Task: estimate the HSE06 on r2SCAN geometries result for 4H-SiC:Mg (P63mc, [Mg] = 1.3×10²¹ cm⁻³, 2.78% of C sites) (periodic array of neutral dopants, site beside 4 Si (quasi-cubic), at the undoped r2SCAN lattice, site symmetry 1, no spin-orbit coupling) (remark: not checked against measurements; another form is close in energy, and other methods may prefer it).
Answer: computed ⟨EIB⟩ − EV of the lowest gap impurity band 1.59 eV, computed E_min(IB) − E_VBM for the lowest in-gap impurity band 1.47 eV, computed upper edge of the lowest in-gap impurity band above the VBM 1.76 eV, lowest in-gap IB filling 100 %, PDOS weight on Mg of the lowest in-gap impurity state 5 % and Mg-neighbor share of the lowest in-gap impurity band 42 %

Task: estimate the HSE06 on r2SCAN geometries result for 4H-SiC (P63mc) with Ti on 1.56% of the C sites (7.6×10²⁰ cm⁻³) (periodic array of neutral dopants, site beside 4 Si (quasi-cubic), at the undoped r2SCAN lattice, site symmetry m, no spin-orbit coupling) (remark: not checked against measurements).
Answer: computed ⟨EIB⟩ − EV of the lowest gap impurity band 1.11 eV, computed E_min(IB) − E_VBM for the lowest in-gap impurity band 1.02 eV, computed upper edge of the lowest in-gap impurity band above the VBM 1.26 eV, lowest in-gap IB filling 100 %, PDOS weight on Ti of the lowest in-gap impurity state 45 % and Ti-neighbor share of the lowest in-gap impurity band 23 %

Q: What does LAK on r2SCAN geometries give for 4H-SiC (P63mc) with Cd on 6.25% of the C sites (3.0×10²¹ cm⁻³) (periodic array of neutral dopants, site beside 4 Si (hexagonal), at the undoped r2SCAN lattice, site symmetry 3m, no spin-orbit coupling) (remark: not checked against measurements; the structure may be peculiar to so small a cell; another form is close in energy, and other methods may prefer it)?
A: The computed ⟨EIB⟩ − EV of the lowest gap impurity band is 0.84 eV, the computed E_min(IB) − E_VBM for the lowest in-gap impurity band is 0.35 eV, the computed upper edge of the lowest in-gap impurity band above the VBM is 1.13 eV, the lowest in-gap IB filling is 100 %, the PDOS weight on Cd of the lowest in-gap impurity state is 21 % and the Cd-neighbor share of the lowest in-gap impurity band is 30 %.

Q: What does TASK on r2SCAN geometries give for In2O3 (Ia-3) with I on 2.08% of the O sites (9.5×10²⁰ cm⁻³) (periodic array of neutral dopants, at the undoped r2SCAN lattice, no spin-orbit coupling) (remark: not checked against measurements)?
A: The computed ⟨EIB⟩ − EV of the lowest gap impurity band is 0.15 eV, the computed E_min(IB) − E_VBM for the lowest in-gap impurity band is 0.12 eV, the computed upper edge of the lowest in-gap impurity band above the VBM is 0.19 eV, the lowest in-gap IB filling is 100 %, the PDOS weight on I of the lowest in-gap impurity state is 20 % and the I-neighbor share of the lowest in-gap impurity band is 4 %.

Q: What does r2SCAN meta-GGA give for MgZnO₂ (Pmc21) with 6.25% of the Zn sites occupied by Ge (1.3×10²¹ cm⁻³) (chemically ordered alloy, neutral supercell dopants, host r2SCAN lattice constants, m site symmetry, SOC neglected) (remark: not checked against measurements; another form is close in energy, and other methods may prefer it)?
A: The computed ⟨EIB⟩ − EV of the lowest gap impurity band is 0.17 eV, the computed E_min(IB) − E_VBM for the lowest in-gap impurity band is 0.07 eV, the computed upper edge of the lowest in-gap impurity band above the VBM is 0.23 eV, the lowest in-gap IB filling is 100 %, the PDOS weight on Ge of the lowest in-gap impurity state is 7 % and the Ge-neighbor share of the lowest in-gap impurity band is 20 %.

Task: estimate the HSE06 on r2SCAN geometries result for In2O3 (Ia-3) with Se on 6.25% of the In sites (1.9×10²¹ cm⁻³) (periodic array of neutral dopants, site beside 6 O, at the undoped r2SCAN lattice, site symmetry 1, no spin-orbit coupling) (remark: not checked against measurements; another form is close in energy, and other methods may prefer it).
Answer: computed ⟨EIB⟩ − EV of the lowest gap impurity band 0.08 eV, computed E_min(IB) − E_VBM for the lowest in-gap impurity band 0.05 eV, computed upper edge of the lowest in-gap impurity band above the VBM 0.12 eV, lowest in-gap IB filling 100 %, PDOS weight on Se of the lowest in-gap impurity state 0.0 % and Se-neighbor share of the lowest in-gap impurity band 31 %